(10-10) surface of AlN with one NH₂ group bound to each outermost aluminum atom and one hydrogen atom to each outermost nitrogen atom, Al atom (in C2H7AlN; bonded to N and C, and to 2 N of the surface) of the adsorbed product of the step N-AlEt2* + NH3 → N-AlEt(NH2)* + C2H6 (earlier: AlEt3 monomer binds at N-H and loses Et as C2H6), adsorbate coverage of 1.08 per nm² by r2SCAN+rVV10 (remark: the product may have lower forms) => Al–N bond length 1.84 Å, Al–C bond length 2.00 Å, minimum adsorbate–substrate bond length d(Al–N) 1.93 Å, maximum Al–N bond distance to the substrate 1.94 Å, vertical distance above the highest heavy atom of the adsorbate-free surface 0.2 Å